* LaSn in I41/amd: r²SCAN compression modulus 58 GPa